First-principles data

an unsupported (100) thin film of fluorite-structured CeO₂ (Fm-3m) with 6 cation layers (surface loading of 1 HCl for every 29 Å² of each face) was studied in r²SCAN+rVV10 (remark: not checked against measurements), where its mean bond length of Cl bound to 2 cations (at the surface) equals 2.84 Å, its mean Bader charge of Cl bound to 2 cations (at the surface) equals -0.66 e, its mean bond length of O bound to 2 cations (at the surface) equals 2.08 Å, its mean Bader charge of O bound to 2 cations (at the surface) equals -1.01 e, its mean bond length of O bound to 4 cations (at the surface) equals 2.40 Å and its mean Bader charge of O bound to 4 cations (at the surface) equals -1.21 e.